With ωB97M-V/SMD//B3LYP-D4, we obtain for Ge-Si bond breaking by HF(aq) plus H$_3$O⁺(aq) in SiGe modeled as a Ge(SiH$_3$)$_2$(OH)-SiH$_3$ cluster (with 3 extra waters treated explicitly, 1 mol L⁻¹ preassembled etchant, direct pathway involving no adduct) (remark: this method missed its lab check) a ΔG of the reactant complex vs. separated reactants (25 °C) of 9.9 kJ/mol, a free-energy barrier from the separated reactants at 25 °C for forming Ge–F and breaking Ge–Si with 2 H transfers of 162.9 kJ/mol and a Gibbs free energy of the product complex relative to the separated reactants at 25 °C of -15.8 kJ/mol.